Simulation summary

a free-standing (001) film of 6 cation layers cut from anatase (I41/amd) TiO2, bare by r²SCAN+rVV10 (remark: not checked against measurements) → diagonal component of the surface stress tensor along the 3.77 Å cell edge (tension positive) -1.40 N/m, tension-positive surface stress at right angles to the cell's 3.77 Å side 6.82 N/m, abs. shear surface stress (along the 3.77 Å cell axis) 0.01 N/m